According to r2SCAN, an In atom (bonded to 6 O; 3.68 Å from the defect) at an O vacancy holding two H (charge 0; as two H on metals; the missing O was bonded to 3 In and 1 Ga; nearest metals Ga at 1.9 Å, In at 2.3 Å, In at 2.4 Å, In at 2.8 Å and In at 3.6 Å) in low-density non-crystalline InGaZnO4 (mass density 5.53 g/cm³) (remark: such values missed their lab check, which had only other elements; a learned potential made the glass; includes a lasting rearrangement of the glass) has a QCC C_Q for In-115 of -202 MHz and an EFG asymmetry parameter η of 0.54.